DFT-HSE06 run on diamond cubic Si (space group Fd-3m), vacancy of Si next to a vacancy of Si, charge -1, spin 1/2, about Cs symmetry, nucleus: Si with 3 Si at 2.34 to 2.35 Å, with the most spin (remark: the ground state is unsure; may not be the lowest state of this charge; may be spin-contaminated; not the lowest state that a search found; the isotropic part lacks core polarization) finished: eigenvalue of A(²⁹Si) closest to zero = -308 MHz, intermediate-magnitude principal value of the ²⁹Si hyperfine tensor = -309 MHz, ²⁹Si A-tensor eigenvalue of greatest magnitude = -442 MHz